DFT results

DFT-HSE06 gives the complex formed by an O self-interstitial and H in an interstitial position in hexagonal La₂O₃ [P3̄m1, No. 164] (charge 0, spin 1/2, about Cs symmetry, nucleus: La with 8 O at 2.34 to 3.02 Å, 2.39 Å from the atom with the most spin) (remark: this charge is never the stable one; the isotropic part lacks core polarization) a principal ¹³⁹La hyperfine coupling of smallest magnitude of -19.3 MHz, an intermediate-magnitude principal value of the ¹³⁹La hyperfine tensor of -19.5 MHz and a principal ¹³⁹La hyperfine coupling of largest magnitude of -20.8 MHz.